Computed values

[hybrid DFT (HSE06)] hexagonal Al3 Hf2 Zr2 (P6/mmm, no. 191): elastic modulus C33 = 216.8 GPa, elastic modulus C44 = 87.17 GPa, ν (Hill average) = 0.182, longitudinal wave speed cL in a polycrystal = 5.621 km/s, transverse acoustic velocity vT in polycrystalline form = 3.506 km/s, θD^el = 427.1 K
[DFT-PBEsol] rhombohedral Bi1 Rb1 Se1 Te1 (R3m, no. 160): elastic modulus C33 = 49.36 GPa, elastic modulus C44 = 19.96 GPa, ν (Hill average) = 0.267, longitudinal wave speed cL in a polycrystal = 2.973 km/s, transverse acoustic velocity vT in polycrystalline form = 1.676 km/s, θD^el = 170.6 K
[hybrid DFT (HSE06)] tetragonal Cl6 Ir1 Na1 Rb2 (I4/m, no. 87): elastic modulus C33 = 33.44 GPa, elastic modulus C44 = 4.50 GPa, ν (Hill average) = 0.348, longitudinal wave speed cL in a polycrystal = 2.958 km/s, transverse acoustic velocity vT in polycrystalline form = 1.427 km/s, θD^el = 159.7 K
[DFT-PBEsol] trigonal Li2 P2 Zr1 (P-3m1, no. 164): elastic modulus C33 = 112.2 GPa, elastic modulus C44 = 52.07 GPa, ν (Hill average) = 0.212, longitudinal wave speed cL in a polycrystal = 6.368 km/s, transverse acoustic velocity vT in polycrystalline form = 3.850 km/s, θD^el = 497.6 K
[DFT-PBEsol] tetragonal Al1 In2 Lu1 (P4/mmm, no. 123): elastic modulus C33 = 115.5 GPa, elastic modulus C44 = 38.52 GPa, direction-averaged ωp = 6.425 eV, Drude plasma frequency for light polarized in the basal plane = 6.600 eV, Drude plasma energy ħω_p along the c axis = 6.058 eV, direction-averaged ρλ = 10.85 10⁻¹⁶ Ω m²
[hybrid DFT (HSE06)] tetragonal As2 Ge2 Hf1 Zr1 (P4mm, no. 99): elastic modulus C33 = 245.7 GPa, elastic modulus C44 = 51.12 GPa, ν (Hill average) = 0.247, longitudinal wave speed cL in a polycrystal = 5.101 km/s, transverse acoustic velocity vT in polycrystalline form = 2.956 km/s, θD^el = 369.2 K
[DFT-PBEsol] tetragonal Ag1 Al1 Mg2 S4 (I-42m, no. 121): elastic modulus C33 = 76.42 GPa, elastic modulus C44 = 26.80 GPa, ν (Hill average) = 0.363, longitudinal wave speed cL in a polycrystal = 5.499 km/s, transverse acoustic velocity vT in polycrystalline form = 2.550 km/s, θD^el = 306.9 K
[hybrid DFT (HSE06)] tetragonal Ca1 Cd1 Ge1 (P4/nmm, no. 129): elastic modulus C33 = 97.53 GPa, elastic modulus C44 = 32.96 GPa, ν (Hill average) = 0.244, longitudinal wave speed cL in a polycrystal = 4.255 km/s, transverse acoustic velocity vT in polycrystalline form = 2.477 km/s, θD^el = 283.5 K